At the rev-vdW-DF2//r2SCAN+rVV10 level, an inhibitor layer of (dimethylamino)trimethylsilane (bound by SiMe3(NMe2) → SiC5H14N* + ½ H2) on clean Mo(110) surface (1.54 nm² supercell) (remark: r2SCAN+rVV10 missed its lab check on layers' densities and losses) shows a reaction energy per added molecule (from 0 to 0.7 per nm²) of -1.46 eV, a reaction energy per added molecule (from 0.7 to 1.3 per nm²) of -1.21 eV, a reaction energy per added molecule (from 1.3 to 2 per nm²) of -1.09 eV and a reaction energy per added molecule (from 2 to 2.6 per nm²) of -0.25 eV.
At the r2SCAN+rVV10 level, the reaction HfCl4 → HfCl3* + Cl* at a full inhibitor layer of acetylacetone (enol) (bound by Hacac + OH* → C5H7O2* + H2O; 2.8 per nm²) on Cu₂O(100) with 5.6 bridging OH/nm² (model of native copper oxide) (1.43 nm² supercell) (remark: not checked against measurements; in the adsorbed product the ligand only bridges to the surface) shows a reaction energy (from the separated reactants to the adsorbed products) of -1.11 eV.
At the r2SCAN-D4//ωB97X-D3(BJ) level, the reactant-complex minimum on the gas-phase potential energy surface for Si(CH₃)₃(OCH₃) + HOSiH₂OSiH₂OH → Si(CH₃)₃(OSiH₂OSiH₂OH) + CH₃OH (singlet; path: proton relay through the neighboring OH; second reactant: a molecular model of a pair of neighbouring silanols; surface modeled: silica) (remark: not checked against measurements) shows an enthalpy at 298 K relative to the separated reactants of -49.6 kJ/mol.
At the rev-vdW-DF2//r2SCAN+rVV10 level, the etch step *Hf + *OH + HF(g) + HF(g) → *Hf-F + HF(g) + H2O(g) (HF turning OH into H2O, with a second HF as the proton's relay) on aminated (001) surface of monoclinic HfO₂, with 3.8 bridging NH₂ and 3.8 bridging OH per nm² (1.06 nm² surface cell) (remark: not checked against measurements; other bonds change too; the surface is metastable, as it has a lower form) shows a reaction energy (from the separated reactants to the separated products) of -0.28 eV, a reaction energy (from the separated reactants to the adsorbed products, before desorption) of -1.97 eV and a desorption energy of both gaseous products of 1.68 eV.
According to RPBE//rev-vdW-DF2, CH₃CH(CH₂)CH₃ on RhAl(110) with mixed Al/Rh termination (surface cell area 1.01 nm²) (remark: not checked against measurements; the surface itself rearranges; at best metastable in rev-vdW-DF2; a forced packing, past saturation) has a mean formation energy per adsorbate (7.9 per nm², against CH4(g) and H2(g)) of 7.00 eV.
According to HSE06 hybrid DFT, Al on Si's site next to a vacancy of N in beta-Si3N4 [P63/m] (charge +1, spin 1/2, on the N site with 3 Si at a mean 1.73 Å, about Cs symmetry, nucleus: Al with 3 N at 1.77 Å, part of the defect, 3.46 Å from the atom with the most spin) (remark: this charge is never the stable one) has a quadrupole coupling eQVzz/h of ²⁷Al of 30.4 MHz, a field-gradient asymmetry η of 0.14, a net spin on the atom (in its Voronoi cell) of 0.089 electrons, a net s spin on the atom (in its PAW sphere) of 0.002 electrons, a net p spin on the atom (in its PAW sphere) of 0.007 electrons and a net d spin on the atom (in its PAW sphere) of 0.004 electrons.
At the RPBE on r2SCAN geometries level, a lattice As atom given an initial recoil energy in GaAs [F4̄3m, cubic] (24.8 eV PKA bonded to 4 Ga, 144-atom supercell, 0 K, recoil along [-0.08 -1 -0.75], 33° from the direction to a bonded neighbor, impact parameter 0.6 Å relative to the As atom 4.0 Å ahead, single trajectory) (remark: not checked against measurements) shows a potential energy over the perfect crystal's (at the trajectory's highest frame) of 17.40 eV.
At the optB86b-vdW level, a parallel bilayer of GaSe-type AlTe on InSe midway between AbbA BccB and AbbA CaaC stacking (stacking listed bottom to top, anions in uppercase, layers strained to a common in-plane lattice constant) (remark: not checked against measurements; sensitive to the choice of valence shells) shows an energy relative to AbbA BccB stacking of 19.83 meV per unit cell and an interlayer spacing between the facing atomic planes of 3.364 Å.